compound, space group, case, theory, remark, result
Bi₂Te₃SeCl₈, "P1, triclinic", -, HSE06+D3, -, mean distance from Se to its 2 nearest neighbours 2.485 Å
Mg2Rh5GaB2, P4/mbm, "Sn substituting for Ga, 1 in 4", DFT (PBEsol), -, density of states within about 0.4 eV of the Fermi level 0.268 states/eV per atom
CdHg4S5, Cm, "(010) surface, 6.2 Å film", HSEsol, -, calculated smallest direct gap 1.811 eV
Hf₃Te₂, "I4/mmm, tetragonal", "Cu atom occupying a Hf lattice site (Cu_Hf) (13-fold site), 1 in 15", r2SCAN meta-GGA, doubtful: it includes the strain energy of another functional's geometry, substitution energy 1.60 eV